DFT results

palladium platinum nickel oxide PdPtNi2O4 (C2/m), -2.4% equibiaxial strain in (100) by PBE → density of states within about 0.2 eV of the Fermi level 0.651 states/eV per atom
strontium chromium cobalt oxide Sr2CrCoO6 (P4/mmm) by PBE → density of states within about 0.2 eV of the Fermi level 0.576 states/eV per atom, spin polarisation near the Fermi level 17.66 %, largest spin moment on one atom 1.926 μB